First-principles data

Compound, System, Functional, Remark, Result
Al at the Σ5 (001) twist grain boundary in bcc Mo, one solute atom per 0.99 nm², r²SCAN, not checked against measurements, "segregation energy to the free surface, referenced to a substitutional solute in bulk Mo, most favourable site on either fracture surface (negative favours segregation) -1.10 eV"
S at the Mo(110)/TiN(001) coincidence interface, "0.84 nm² of interface per solute atom, surface cell ratio 12:10, relative rotation 26.2°, residual TiN strain -1.9% / -4.1%", r²SCAN, "not checked against measurements; an idealized interface, with no sites tried inside the TiN; the fracture surfaces are metastable", "surface segregation energy E_seg^surf relative to substitution in bulk Mo, solute on the Mo fracture surface (negative if bound) -5.18 eV"